Computed values

We ran rev-vdW-DF2 on 2H-NbS2 [P63/mmc] (+1.5% biaxial strain in the (0001) plane) and found that its DOS within ~0.2 eV of E_F is 0.959 states/eV per atom, its energy relative to the unstrained structure is 5.833 meV atom⁻¹ and its average in-plane stress (σ_xx + σ_yy)/2 (tensile > 0) is 3.389 GPa.

We ran DFT (LDA) on TlInSe [C2/m] (biaxial ε_∥ = +1.5%, (001) plane) and found that its DOS within ~0.2 eV of E_F is 0.232 states/eV per atom.

When Ba2InP2 [Cmc21] (biaxial ε_∥ = +0.5%, (001) plane) is calculated with DFT (r2SCAN) (remark: doubtful), the DOS within ~0.2 eV of E_F is 0.282 states/eV per atom.

We ran hybrid DFT (HSE06) on Pt2CuZn [Cmmm] and found that its DOS within ~0.2 eV of E_F is 0.246 states/eV per atom and its Fermi velocity averaged over the Fermi surface is 10.49 10⁵ m/s.

We ran hybrid DFT (HSE06) on NbNi2Pt3Al2 [P3m1] and found that its DOS within ~0.2 eV of E_F is 0.360 states/eV per atom.

We ran HISS on RuCo3Ni2 [Amm2] and found that its DOS within ~0.2 eV of E_F is 0.289 states/eV per atom, its spin polarization P close to the Fermi level is -10.47 % and its max. atomic spin moment m_s is 2.268 μ_B.

We ran HSE12s on Pt4Au3 [R3] (at the lattice parameters of Pt4Cu3) and found that its DOS within ~0.2 eV of E_F is 0.420 states/eV per atom.

We ran hybrid DFT (HSE06) on Ca2Ir4InGe3 [P-4m2] (uniaxially strained by -3.6% along [001]) and found that its DOS within ~0.2 eV of E_F is 0.331 states/eV per atom, its energy relative to the unstrained structure is 6.670 meV atom⁻¹ and its uniaxial normal stress (compression negative) is -3.572 GPa.

When Ni3Ag2In [C2] (external pressure of 20 GPa) is calculated with SCAN, the DOS within ~0.2 eV of E_F is 0.648 states/eV per atom.

We ran DFT (LDA) on BaPdSiGe2 [I4mm] (+2.25% (001) biaxial strain, out-of-plane dimension fixed) and found that its DOS within ~0.2 eV of E_F is 0.403 states/eV per atom.

We ran DFT-PBEsol on TiWMoCo [Imm2] and found that its DOS within ~0.2 eV of E_F is 1.039 states/eV per atom, its Fermi velocity averaged over the Fermi surface is 3.137 10⁵ m/s, its spin polarization P close to the Fermi level is 5.52 % and its max. atomic spin moment m_s is 0.870 μ_B.

When Pd2B [Pnnm] (biaxial ε_∥ = +1.5%, (001) plane) is calculated with DFT (r2SCAN), the DOS within ~0.2 eV of E_F is 0.266 states/eV per atom, the energy relative to the unstrained structure is 4.425 meV atom⁻¹ and the average in-plane stress (σ_xx + σ_yy)/2 (tensile > 0) is 3.730 GPa.